Simulation summary

Crystal, Functional, Remark, Energy change on exchange with a surface atom [eV]
Mo monomer on Cu(100) with a quarter of the first-layer atoms replaced by Co, DFT-PBEsol, functionals disagree on its spin; the added element's arrangement is assumed, -0.391
a single Ru adatom on Mo(110) with In in a quarter of its top layer, r²SCAN+rVV10, the added element's arrangement is assumed, -0.653
Cu monomer on Ta(110) with a quarter of the first-layer atoms replaced by Zn, r²SCAN+rVV10, the added element's arrangement is assumed, -0.150